First-principles data

According to rev-vdW-DF2, a hexagonal NbMoRuC(11-20) slab [P-6m2] (7.5-Å-thick slab) (remark: doubtful: it includes the strain energy of another functional's geometry) has a specific surface energy of 2.89 J/m2.
At the GGA-PBEsol level, fluorine replacing oxygen (F_O) in cubic plutonium dioxide [Fm-3m] (1 out of 16) (remark: doubtful) shows a D(E) averaged from about 0.4 eV below to about 0.4 eV above E_F of 1.187 states/eV per atom and a spin polarization ratio near the Fermi energy of 100 %.